rubidium potassium cadmium phosphide (RbKCd2P2) [P-3m1, No. 164] by HSE06 hybrid DFT -> calculated E_g 1.0 eV
Pt-In compound PtIn2 [I4/mcm, No. 140], (101) surface plane, 4.2 Å thin film by AM05 -> calculated E_g 0.0 eV
Ba-Mg-Bi compound Ba2MgBi2 [Cmc21, No. 36], (110) surface plane, 4.8 Å thin film by HSEsol -> calculated E_g 1.3 eV
titanium molybdenum gallium carbide (TiMo3Ga2C2) [P3m1, No. 156], (11-20) surface plane, 4.5 Å thin film by r2SCAN meta-GGA -> calculated E_g 0.0 eV
Sc3Pt4In [R-3m] by HSE06 hybrid DFT -> calculated E_g 0.0 eV
Ti-Ir-Co compound Ti4IrCo [P4/mmm, No. 123] by GAM -> calculated E_g 0.0 eV
Li-Zr-Rh-Pb compound LiZrRhPb [F-43m, No. 216], (110) surface plane, 13.7 Å thin film by r2SCAN+SOC -> calculated E_g 0.0 eV
BaZnSe2 [P42/m], (101) surface, 4.3 Å film by HSE03+SOC -> calculated E_g 2.8 eV
Cs3Ag2Cl3Br2 (100) surface [I4/mmm, No. 139], 5.1 Å thin film by r2SCAN meta-GGA -> calculated E_g 3.4 eV
titanium cobalt germanide (TiCoGe) [P63mc, No. 186] by vdW-DF3-opt1 -> calculated E_g 0.0 eV
barium lead tantalum oxide (BaPbTa15O32) [R3, No. 146] by DFT (PBEsol) -> calculated E_g 0.0 eV
La-In-Ga compound La3In2Ga2 [C2/m, No. 12], (010) surface plane, 6.2 Å thin film by HSE06 hybrid DFT -> calculated E_g 0.0 eV
barium manganese phosphide (BaMnP) [P4/nmm, No. 129], (100) surface plane, 7.5 Å thin film by HSE03 -> calculated E_g 0.0 eV
cobalt chromium arsenide (CoCrAs2) [Pmn21, No. 31], (100) surface plane, 6.9 Å thin film by DFT-LDA -> calculated E_g 0.0 eV
BaMnP2Se8 [P-3] by HISS (remark: doubtful: the gap is so narrow that the bands may be crossed or inverted) -> calculated E_g 0.1 eV
Mg-La-Zn-Sn compound Mg2LaZn2Sn2 [R-3m, No. 166] by r2SCAN meta-GGA -> calculated E_g 0.0 eV
tungsten molybdenum silicide (WMoSi2) [P4mm, No. 99], (110) surface plane, 8.9 Å thin film by HSE06 hybrid DFT -> calculated E_g 0.0 eV
BaHfAs2 [P63/mmc], (11-20) surface, 10.0 Å film by HSE06 hybrid DFT (remark: doubtful) -> calculated E_g 0.2 eV
Ti-Nb compound TiNb, thin film exposing the (110) face, about 14 Å thick, with zinc in place of the outermost niobium by HSE06 hybrid DFT -> calculated E_g 0.0 eV
Ca2RuH6 [Fm-3m], (111) surface, 4.1 Å film by HSE06 hybrid DFT -> calculated E_g 3.8 eV
barium cobalt fluoride (BaCo2F6) [P-31m, No. 162], (11-20) surface plane, 5.3 Å thin film by HISS -> calculated E_g 6.2 eV
Ti-V-Ir compound TiV2Ir [F-43m, No. 216], (110) surface plane, 8.5 Å thin film by r2SCAN+D3(BJ)-ATM+SOC -> calculated E_g 0.0 eV
MnFe3PtPd [Pmm2], (110) surface, 6.4 Å film by HSE06 hybrid DFT -> calculated E_g 0.0 eV
Mg3La3Au2In [P-62m], (10-10) surface, 13.1 Å film by DFT (PBEsol) -> calculated E_g 0.0 eV